Within SevenNet-l3i5 (machine-learned potential), As3 Sb1 Si1 Sn1 Zn2 (space group P1) is found to have a Voigt–Reuss–Hill shear modulus of 18.12 GPa, a Young's modulus (Voigt–Reuss–Hill average) of 48.84 GPa, a Poisson's ratio (Hill) of 0.348, a polycrystalline longitudinal sound velocity of 3.932 km s⁻¹, a polycrystalline transverse sound velocity of 1.900 km s⁻¹ and a Debye characteristic temperature from elastic data of 215.2 K. YB6 (space group Pm-3m) was studied in rev-vdW-DF2, where its cell volume per atom equals 10 Å3/atom. Mg3 Pb1 Se6 Zn2 (space group Cm) was studied in HSE06, where its electron effective mass m* equals 1.54 m_e. Within r²SCAN, Fe2 Pd1 Pt1 (space group P4/mmm) is found to have a formation energy of -0.2 eV per atom.